DFT results

We ran r²SCAN+rVV10 shifted to the HSE06 gap on Cs3AuTe2 in #167 and found that its RI (long-wavelength limit) is 2.04, its clamped-ion dielectric permittivity ε(∞) is 4.14, its refractive index at 589 nm is 2.17, its birefringence in the long-wavelength limit is 0.345, its optical birefringence at 589 nm is 0.460 and its Abbe number V_d is 9.3. When Rb4SiS4 in #137 is calculated with r²SCAN+rVV10 shifted to the HSE06 gap, the RI (long-wavelength limit) is 1.86, the clamped-ion dielectric permittivity ε(∞) is 3.45, the refractive index at 589 nm is 1.91, the birefringence in the long-wavelength limit is 0.008, the optical birefringence at 589 nm is 0.008 and the Abbe number V_d is 23. We ran r²SCAN shifted to the HSE06 gap on Mn3Sc3S8 in C2/m and found that its RI (long-wavelength limit) is 2.87, its clamped-ion dielectric permittivity ε(∞) is 8.23, its refractive index at 589 nm is 2.64, its birefringence in the long-wavelength limit is 0.270, its optical birefringence at 589 nm is 0.195 and its photon energy at which the direct absorption coefficient reaches 1 μm⁻¹ is 1.16 eV. In the lab, MnSiO3 (rhodonite, P-1) shows a refractive index of 1.7 (at 589 nm) and a size of the birefringence of 0.01. We ran r²SCAN+U shifted to the HSE06 gap on pyroxmangite (MnSiO3) in P-1 and found that its RI (long-wavelength limit) is 1.71, its clamped-ion dielectric permittivity ε(∞) is 2.93, its refractive index at 589 nm is 1.73, its birefringence in the long-wavelength limit is 0.015, its optical birefringence at 589 nm is 0.016 and its Abbe number V_d is 56. We ran r²SCAN+rVV10 shifted to the HSE06 gap on Ca3GaAs3 in Cmce and found that its RI (long-wavelength limit) is 3.00, its clamped-ion dielectric permittivity ε(∞) is 8.99, its refractive index at 589 nm is 3.69, its birefringence in the long-wavelength limit is 0.088, its optical birefringence at 589 nm is 0.286 and its photon energy at which the direct absorption coefficient reaches 1 μm⁻¹ is 1.68 eV. When BaCoF5 in #19 is calculated with r²SCAN+U shifted to the HSE06 gap, the RI (long-wavelength limit) is 1.60, the clamped-ion dielectric permittivity ε(∞) is 2.56, the refractive index at 589 nm is 1.62, the birefringence in the long-wavelength limit is 0.035, the optical birefringence at 589 nm is 0.039 and the Abbe number V_d is 37. We ran r²SCAN shifted to the HSE06 gap on RbNaGa2H8 in #148 and found that its RI (long-wavelength limit) is 1.63, its clamped-ion dielectric permittivity ε(∞) is 2.65, its refractive index at 589 nm is 1.66, its birefringence in the long-wavelength limit is 0.007, its optical birefringence at 589 nm is 0.008 and its Abbe number V_d is 31. We ran r²SCAN shifted to the HSE06 gap on Pb2YSbO6 in #225 and found that its RI (long-wavelength limit) is 2.28, its clamped-ion dielectric permittivity ε(∞) is 5.22, its refractive index at 589 nm is 2.37, its Abbe number V_d is 19, its photon energy at which the direct absorption coefficient reaches 1 μm⁻¹ is 3.67 eV and its calculated absorption onset relative to the band gap is 0.06 eV.